Formula, System, Functional, Remark, Energy of the transition state relative to the neutral passivated site alone and a hole at the valence edge of Si [eV], Energy of the final state relative to the neutral passivated site alone and a hole at the valence edge of Si [eV]
trivalent Si center back-bonded to two Si atoms and one O atom near the interface of Si(001)/SiO2/HfO2, "0.5 Å into the Si from interface 4, the lower (001) face of Si against SiO2, total charge +1, reaction: Si-F → bare Si + F in a nearby bond", HISS, one path at one site in one model; not checked against measurements, 2.81, 1.44
SiO2 on Si(001), "Si dangling bond (backed by three Si, a model of the Pb1 centre) near the interface, 0.6 Å into the Si from interface 2, total charge +1, reaction: Si-H → bare Si + H in a nearby bond", HISS, one path at one site in one model; the same calculation in HSE06 missed its lab check, 2.42, 1.61